{"compound": "ordered Zr0.5Ti0.5N (11-20)", "space_group": "P-6m2, hexagonal", "system": "d_slab = 7.6 Å", "method": "PBEsol", "DOS within ~0.2 eV of E_F [states/eV per atom]": 0.558}
{"compound": "TaNbO5 (0 1 0)", "space_group": "P2_1/m, monoclinic", "system": "d_slab = 3.8 Å", "method": "PBE", "valence band maximum below the vacuum level [eV]": 6.5}
{"compound": "Cs4Li2InGaCl12", "space_group": "I4/mmm, tetragonal", "method": "PBE", "remark": "doubtful: it includes the strain energy of another functional's geometry", "formation enthalpy [eV per atom]": -1.6}
{"compound": "SnCuO2", "space_group": "Pm", "system": "neutral Cu vacancy (site 1 of 3), 24-atom cell, from the pure elements", "method": "MACE-MPA-0 (machine-learned potential)", "ΔE_f [eV]": 1.1}
{"compound": "Mg3Sc", "system": "film, in (111) orientation,, about 8 Å thick, with palladium in place of the outermost magnesium", "method": "PBEsol", "work function [eV]": 3.6}
{"compound": "AgPb3", "space_group": "Fm-3m, cubic", "method": "EAM (force field)", "max. Γ phonon freq. (computed cell) [cm-1]": 78.81}
{"compound": "Ta3WMo2", "space_group": "Amm2, orthorhombic", "method": "PET-OMAD-S (machine-learned potential)", "remark": "without LO-TO splitting", "highest Γ-point phonon frequency [cm-1]": 233}
{"compound": "ordered AlAs0.5Sb0.5", "space_group": "P3m1, trigonal", "system": "germanium-on-antimony substitution (Ge_Sb), substituted fraction x = 1/9", "method": "PET-OMAD-S+D3(BJ) (machine-learned potential)", "substitution energy [eV]": 0.6}